Computed values

WSi2 (tungsten disilicide) (I4/mmm), diffusion of interstitial Be by PBEsol on r²SCAN geometries (remark: not checked against measurements) -> energy barrier for migration parallel to [001] 2.79 eV, upper bound on the barrier to 3D long-range migration, Em 3.16 eV
TaN (tantalum nitride) (P-62m), diffusion of interstitial Ir by optB86b-vdW on r²SCAN geometries (remark: not checked against measurements) -> energy barrier for migration parallel to [001] 2.87 eV, upper bound on the barrier to 3D long-range migration, Em 3.73 eV
PtAl2 (platinum dialuminide) (Fm-3m), Os diffusion via vacancies, replacing aluminum, with an aluminum-site vacancy as its partner by PBEsol on r²SCAN geometries (remark: not checked against measurements; activation energies built on it missed their lab check) -> activation energy for migration in three dimensions 2.34 eV, energy of the highest solute–vacancy exchange transition state above the lowest-energy solute–vacancy pair 2.54 eV
TiSi2 (titanium disilicide) (Fddd), Co diffusion via vacancies, from substitutional Co on the Si sublattice plus an Si vacancy, the most stable pair having Co on an Ti site, lattice parameters a < b < c by r2SCAN (remark: not checked against measurements; an upper bound; activation energies built on it missed their lab check) -> energy barrier for migration parallel to [1-10] 1.06 eV, upper bound on the barrier to 3D long-range migration, Em 1.09 eV, energy of the highest solute–vacancy exchange transition state above the lowest-energy solute–vacancy pair 0.92 eV
V2N (P-31m), Sb migration by the interstitial mechanism by r2SCAN (remark: not checked against measurements) -> migration energy in the (001) plane 2.83 eV, upper bound on the barrier to 3D long-range migration, Em 3.39 eV, solution energy at the highest saddle point, relative to bulk Sb 10.00 eV
Mo2C (dimolybdenum carbide) (Pbcn), diffusion of interstitial Sn, axes a < c < b by PBEsol on r²SCAN geometries (remark: not checked against measurements) -> energy barrier for migration parallel to [001] 0.71 eV, activation energy for migration in three dimensions 2.09 eV, solution energy at the highest saddle point, relative to bulk Sn 8.25 eV
TaTiN2 (I41/amd), Rh diffusion via vacancies, ordered alloy, substitutional on the N site, paired with a N vacancy by RPBE on r²SCAN geometries (remark: not checked against measurements; activation energies built on it missed their lab check) -> activation energy for migration in three dimensions 2.40 eV, energy of the highest solute–vacancy exchange transition state above the lowest-energy solute–vacancy pair 1.10 eV
RhSi (rhodium silicide) (Pnma), diffusion of interstitial Ta, c > a > b by r2SCAN (remark: not checked against measurements) -> energy barrier for migration parallel to [010] 1.16 eV, activation energy for migration in three dimensions 1.54 eV, solution energy at the highest saddle point, relative to bulk Ta 4.99 eV, true interstitial energy above the ground-state configuration on a host lattice site 0.43 eV, diffusion barrier between interstitial sites, excluding paths that rest on a host atom's site 0.73 eV
cubic boron arsenide, diffusion of interstitial Au, path: the lowest for long-range travel, charge +1 by PBEsol (remark: not checked against measurements) -> barrier height for migration 0.81 eV, activation volume for migration (positive when the barrier increases with pressure) 4.3 Å^3, lowest slope of migration energy vs. tensile biaxial strain in the (001) plane among hop orientations -88 meV/%, biaxial strain sensitivity of the activation energy for migration, (001) plane, tension positive, signed maximum over orientations 8 meV/%, minimum strain derivative of the migration barrier over orientations, uniaxial stress along [110] (tensile strain positive) -98 meV/%, maximum strain derivative of the migration barrier over orientations, uniaxial stress along [110] (tensile strain positive) 106 meV/%
Ta2AlC (P63/mmc), Cd migration by the interstitial mechanism by PBEsol on r²SCAN geometries (remark: not checked against measurements) -> migration energy in the (001) plane 0.08 eV, upper bound on the barrier to 3D long-range migration, Em 11.20 eV, solution energy at the highest saddle point, relative to bulk Cd 3.10 eV
AlAs (aluminum arsenide), diffusion of interstitial Ca, path: the lowest for long-range travel, charge +2 by HSE06 (remark: not checked against measurements) -> barrier height for migration 1.51 eV, activation volume for migration (positive when the barrier increases with pressure) 6.9 Å^3, strain derivative of the migration barrier for biaxial strain in the (001) plane (tensile positive) -34 meV/%, minimum strain derivative of the migration barrier over orientations, uniaxial stress along [110] (tensile strain positive) -64 meV/%, maximum strain derivative of the migration barrier over orientations, uniaxial stress along [110] (tensile strain positive) 30 meV/%
VN (vanadium nitride) (P-6m2), Y diffusion via vacancies, replacing vanadium, with a vanadium-site vacancy as its partner by RPBE on r²SCAN geometries (remark: not checked against measurements; a structure wasn't relaxed in its final electronic state; activation energies built on it missed their lab check) -> migration energy in the (001) plane 2.80 eV, upper bound on the barrier to 3D long-range migration, Em 2.99 eV, energy of the highest solute–vacancy exchange transition state above the lowest-energy solute–vacancy pair 1.14 eV
HfSiO4 (hafnium silicate) (I41/amd), O-vacancy-assisted migration of O-site S, path: the lowest for long-range travel, charge +2 by r2SCAN (remark: not checked against measurements) -> barrier height for migration 2.45 eV, activation volume for migration (positive when the barrier increases with pressure) 4.1 Å^3, strain derivative of the migration barrier for biaxial strain in the (001) plane (tensile positive) -5 meV/%, minimum strain derivative of the migration barrier over orientations, uniaxial stress along [100] (tensile strain positive) -156 meV/%, maximum strain derivative of the migration barrier over orientations, uniaxial stress along [100] (tensile strain positive) 151 meV/%
diffusion of the B interstitial or interstitialcy along the Σ5 (310)[001] symmetric tilt grain boundary in diamond-cubic Si, charge 0 by HSE06 (remark: not checked against measurements) -> migration activation energy Ea,m parallel to [001] 0.84 eV, migration activation energy Ea,m parallel to [1-30] 1.01 eV
Ni3Si (Pm-3m), Pt migration by the vacancy mechanism, on Ni's site, paired with a vacancy of Ni by optB86b-vdW on r²SCAN geometries (remark: not checked against measurements; an upper bound; activation energies built on it missed their lab check) -> activation energy for migration in three dimensions 1.15 eV, energy of the highest solute–vacancy exchange transition state above the lowest-energy solute–vacancy pair 0.93 eV
Cu (copper) (Fm-3m), Sb diffusion via vacancies, replacing copper, with a copper-site vacancy as its partner by r2SCAN (remark: not checked against measurements) -> activation energy for migration in three dimensions 0.90 eV, energy of the highest solute–vacancy exchange transition state above the lowest-energy solute–vacancy pair 0.56 eV, solute–vacancy binding energy (positive = attractive) 0.44 eV
diffusion of the pair of substitutional As and a vacancy on Si sites along the Σ5 (310)[001] symmetric tilt grain boundary in fluorite NiSi2 by PBEsol (remark: not checked against measurements; a lower path may exist) -> migration activation energy Ea,m parallel to [001] 1.55 eV, migration activation energy Ea,m parallel to [1-30] 1.78 eV, lowest-direction migration energy relative to bulk 0.21 eV, migration barrier in the easiest direction minus the bulk's, plus the segregation energy -0.16 eV
Pd2Si (palladium silicide) (P-62m), diffusion of interstitial In by r2SCAN (remark: not checked against measurements) -> energy barrier for migration parallel to [001] 2.83 eV, solution energy at the highest saddle point, relative to bulk In 3.24 eV
Ta2C (tantalum hemicarbide) (P-3m1), diffusion of interstitial Mg by optB86b-vdW on r²SCAN geometries (remark: not checked against measurements) -> migration energy in the (001) plane 3.09 eV, upper bound on the barrier to 3D long-range migration, Em 4.44 eV, solution energy at the highest saddle point, relative to bulk Mg 10.02 eV
migration of the complex of substitutional Ru and a vacancy on Al sites along the Σ3 (112) symmetric tilt grain boundary about [1-10] in CsCl-structured IrAl by r2SCAN (remark: not checked against measurements; the defect's lowest form includes an antisite, and might come apart; a path might leave an antisite behind; not relaxed in its magnetic state; may depend on the cell's width) -> migration activation energy Ea,m parallel to [11-1] 3.55 eV, lowest-direction migration energy relative to bulk -1.24 eV, migration barrier in the easiest direction minus the bulk's, plus the segregation energy -1.80 eV
MoP (P-6m2), Ca migration by the vacancy mechanism, on Mo's site, paired with a vacancy of Mo by r2SCAN (remark: not checked against measurements; a structure wasn't relaxed in its final electronic state; activation energies built on it missed their lab check) -> migration energy in the (001) plane 4.01 eV, upper bound on the barrier to 3D long-range migration, Em 5.43 eV, energy of the highest solute–vacancy exchange transition state above the lowest-energy solute–vacancy pair 1.33 eV
TiRu (Pm-3m), K diffusion via vacancies, replacing ruthenium, with a ruthenium-site vacancy as its partner by r2SCAN (remark: not checked against measurements; activation energies built on it missed their lab check) -> activation energy for migration in three dimensions 4.36 eV, energy of the highest solute–vacancy exchange transition state above the lowest-energy solute–vacancy pair 4.36 eV
diffusion of the interstitial B along the Σ5 (210)[001] symmetric tilt grain boundary in CsCl-type NiAl by PBEsol (remark: not checked against measurements) -> migration activation energy Ea,m parallel to [001] 1.53 eV, migration activation energy Ea,m parallel to [1-20] 2.24 eV, lowest-direction migration energy relative to bulk 1.37 eV, migration barrier in the easiest direction minus the bulk's, plus the segregation energy -1.76 eV
AlMo3 (Pm-3n), W diffusion via vacancies, replacing molybdenum, with a molybdenum-site vacancy as its partner by RPBE on r²SCAN geometries (remark: not checked against measurements; activation energies built on it missed their lab check) -> energy barrier for migration parallel to [100] 3.27 eV, upper bound on the barrier to 3D long-range migration, Em 3.33 eV, energy of the highest solute–vacancy exchange transition state above the lowest-energy solute–vacancy pair 3.29 eV
TiSi (Pnma), Rh migration by the vacancy mechanism, on Si's site, paired with a vacancy of Si, axes b < c < a by r2SCAN (remark: not checked against measurements; an upper bound; activation energies built on it missed their lab check) -> energy barrier for migration parallel to [010] 2.25 eV, upper bound on the barrier to 3D long-range migration, Em 3.04 eV, energy of the highest solute–vacancy exchange transition state above the lowest-energy solute–vacancy pair 1.75 eV
diffusion of the pair of substitutional Cu and a vacancy on Ni sites along the coincidence interface of NiAl(110) with Si-terminated 3C-SiC(111), 10:14 lattice match, 10.9° rotation, strains of 1.4% and -0.6% in SiC by PBEsol (remark: the same calculation in r2SCAN missed its lab check; an idealized interface) -> migration activation energy Ea,m parallel to [001] 3.11 eV
V2AlC (vanadium aluminum carbide) (P63/mmc), Zr diffusion via vacancies, replacing aluminum, with an aluminum-site vacancy as its partner by RPBE on r²SCAN geometries (remark: not checked against measurements; an upper bound; activation energies built on it missed their lab check) -> migration energy in the (001) plane 0.81 eV, energy of the highest solute–vacancy exchange transition state above the lowest-energy solute–vacancy pair 0.72 eV
HfB2 (hafnium diboride) (P6/mmm), diffusion of interstitial Ta by r2SCAN (remark: not checked against measurements; a lower path may be missing) -> migration energy in the (001) plane 1.81 eV, upper bound on the barrier to 3D long-range migration, Em 2.34 eV, diffusion barrier between interstitial sites, excluding paths that rest on a host atom's site 2.30 eV
Ti2N (dititanium nitride) (P42/mnm), Y diffusion via vacancies, replacing titanium, with a titanium-site vacancy as its partner by RPBE on r²SCAN geometries (remark: not checked against measurements; activation energies built on it missed their lab check) -> energy barrier for migration parallel to [001] 2.29 eV, upper bound on the barrier to 3D long-range migration, Em 2.41 eV, energy of the highest solute–vacancy exchange transition state above the lowest-energy solute–vacancy pair 1.03 eV
C (carbon) (Fd-3m), C-vacancy-assisted migration of C-site Te, path: the lowest for long-range travel, charge 0 by HSE06 (remark: depends on the cell's size) -> barrier height for migration 10.95 eV
cubic yttrium oxide, diffusion of interstitial Hf, path: the lowest for long-range travel, charge +2 by PBEsol (remark: not checked against measurements) -> barrier height for migration 2.02 eV, activation volume for migration (positive when the barrier increases with pressure) 5.2 Å^3, lowest slope of migration energy vs. tensile biaxial strain in the (001) plane among hop orientations -173 meV/%, biaxial strain sensitivity of the activation energy for migration, (001) plane, tension positive, signed maximum over orientations 59 meV/%, minimum strain derivative of the migration barrier over orientations, uniaxial stress along [110] (tensile strain positive) -153 meV/%, maximum strain derivative of the migration barrier over orientations, uniaxial stress along [110] (tensile strain positive) 97 meV/%
Ti3SiC2 (titanium silicon carbide) (P63/mmc), diffusion of interstitial Ag by RPBE on r²SCAN geometries (remark: not checked against measurements) -> migration energy in the (001) plane 0.06 eV, solution energy at the highest saddle point, relative to bulk Ag 2.27 eV